Q: What does RPBE give for NbMoN2 in Imm2?
A: The N(E) within ~0.4 eV of EF is 0.404 states/eV per atom.

Q: What does PBEsol give for HfTiN2 in Pmmn?
A: The N(E) within ~0.4 eV of EF is 0.351 states/eV per atom.

Q: What does LDA give for F₆NbZr in Fm-3m (remark: doubtful)?
A: The N(E) within ~0.4 eV of EF is 0.804 states/eV per atom.

Q: What does PBE give for neutral interstitial O in Al₄C₅Hf₂ in R-3m (33-atom supercell)?
A: The N(E) within ~0.4 eV of EF is 0.142 states/eV per atom.

Task: estimate the SCAN result for L10 FeNi in P4/mmm.
Answer: N(E) within ~0.4 eV of EF 0.610 states/eV per atom, degree of spin polarisation around EF -56.56 % and maximum atom-resolved spin moment 2.925 Bohr magnetons
In the lab, Fe0.5Ni0.5 (alloy, Fm-3m) shows an ordered moment of 2.6 μB (for Fe, neutron diffraction and magnetometry).

Task: estimate the PBEsol result for neutral interstitial N in C₅Nb₂Ta₃ in C2/m (30-atom supercell).
Answer: N(E) within ~0.4 eV of EF 0.311 states/eV per atom

Q: What does PBEsol give for C₃Hf₄N in P4/mmm (biaxially strained by +1.6% in the (001) plane)?
A: The N(E) within ~0.4 eV of EF is 0.196 states/eV per atom.

Task: estimate the PBEsol result for the (010) surface of MnP-type PdGe in Pnma (5.3 Å film).
Answer: N(E) within ~0.4 eV of EF 0.438 states/eV per atom

Task: estimate the PBEsol result for CGe₂Si₃ in Cm.
Answer: N(E) within ~0.4 eV of EF 0.147 states/eV per atom

Q: What does PBE give for Mn3Fe3Ge2 in Amm2?
A: The N(E) within ~0.4 eV of EF is 0.893 states/eV per atom, the degree of spin polarisation around EF is 9.45 % and the maximum atom-resolved spin moment is 1.910 Bohr magnetons.

Task: estimate the optB88-vdW result for Ge₃Pt₈Si₅ in Pm.
Answer: N(E) within ~0.4 eV of EF 0.271 states/eV per atom

Q: What does GFN1-xTB (tight binding) give for CGe₂Si₂ in Cm?
A: The N(E) within ~0.4 eV of EF is 0.197 states/eV per atom.

Q: What does r2SCAN give for Hf₄N₅Zr in R-3m?
A: The N(E) within ~0.4 eV of EF is 0.292 states/eV per atom.

Task: estimate the r2SCAN result for a Nb dopant on a Ta site (6-fold site) in MoN₂Ta in P-6 (11.1% Nb-doped).
Answer: N(E) within ~0.4 eV of EF 0.500 states/eV per atom

Q: What does optB88-vdW give for W4GeSi7 in Amm2?
A: The N(E) within ~0.4 eV of EF is 0.149 states/eV per atom.

Task: estimate the AM05 result for BeGeAs2 in Cm.
Answer: N(E) within ~0.4 eV of EF 0.067 states/eV per atom

Q: What does PBE give for Sb substituting for Si in MnP-type PdSi in Pnma (1 in 16)?
A: The N(E) within ~0.4 eV of EF is 0.291 states/eV per atom.

Task: estimate the rVV10 result for neutral interstitial Sb in Ge₂Sb₂SnTe₆ in Cm (33-atom supercell) (remark: doubtful).
Answer: N(E) within ~0.4 eV of EF 0.376 states/eV per atom

Q: What does optB88-vdW give for neutral interstitial N in C₃Mo₂W in P-6m2 (24-atom supercell)?
A: The N(E) within ~0.4 eV of EF is 0.193 states/eV per atom.

Task: estimate the PBEsol result for Pb substituting for Sn in Cd6SnSb in P4/mmm (1 in 4) (remark: doubtful).
Answer: N(E) within ~0.4 eV of EF 0.312 states/eV per atom

Task: estimate the r2SCAN+D3(BJ) result for NbS₄Ta in P2/m.
Answer: N(E) within ~0.4 eV of EF 0.485 states/eV per atom, maximum phonon frequency at Γ (simulation cell) 390.0 cm⁻¹ and mixing enthalpy with respect to P-3m1 TaS₂ and P-3m1 NbS₂ -3.265 meV/atom

Q: What does revPBE give for a Te dopant on a P site in MoNbP₃Ta in R3 (sublattice concentration 1/12)?
A: The N(E) within ~0.4 eV of EF is 0.420 states/eV per atom.

Task: estimate the WC result for S substituting for C (next to 5 Ta and 1 Ti) in Ta3TiC4 in C2/m (12.5% S).
Answer: N(E) within ~0.4 eV of EF 0.284 states/eV per atom

Q: What does LDA give for Hf substituting for Y in AlB2-type YB2 in P6/mmm (1 in 8)?
A: The N(E) within ~0.4 eV of EF is 0.317 states/eV per atom.

Task: estimate the PBE+D3(BJ) result for a Bi dopant on a W site in NbO₄W in P-6m2 (doped at 1 in 4, biaxially strained by +1.5% in the (0001) plane) (remark: doubtful).
Answer: N(E) within ~0.4 eV of EF 0.467 states/eV per atom

Task: estimate the r2SCAN result for Cl substituting for O (site 1 of 7) in Ba2Ti6O13 in C2/m (7.69% Cl) (remark: doubtful).
Answer: N(E) within ~0.4 eV of EF 0.268 states/eV per atom

Task: estimate the r2SCAN result for a P dopant on a C site (site 3 of 6) in C₆Si₅Ta in P3m1 (sublattice concentration 1/24).
Answer: N(E) within ~0.4 eV of EF 0.154 states/eV per atom

Task: estimate the PBE+D3(BJ) result for Tl substituting for Al in Ga2AlBi3 in P3m1 (1 in 4).
Answer: N(E) within ~0.4 eV of EF 0.113 states/eV per atom

Q: What does PBEsol give for B2 AlIr (remark: doubtful)?
A: The N(E) within ~0.4 eV of EF is 0.259 states/eV per atom.

Q: What does PBEsol give for a neutral Hf monovacancy in HfN₂Ti₂Zr in Cmmm (24-atom supercell)?
A: The N(E) within ~0.4 eV of EF is 0.608 states/eV per atom.

Task: estimate the vdW-DF-cx result for a Nb dopant on a Hf site in C15 HfZn₂ (sublattice concentration 1/8).
Answer: N(E) within ~0.4 eV of EF 0.920 states/eV per atom

Task: estimate the PBE+D3(BJ) result for Hg substituting for In (site 1 of 6) in In6PAs3Sb2 in P3m1 (4.17% Hg).
Answer: N(E) within ~0.4 eV of EF 0.474 states/eV per atom